Simulation summary

compound  space group  method  mass density [g cm⁻³]  formation energy ΔEcp relative to the most competing phases [meV/atom]  cohesive energy [eV atom⁻¹]
GdPaO4  R-3m  DFT (PBE)  9.30  -147  7.53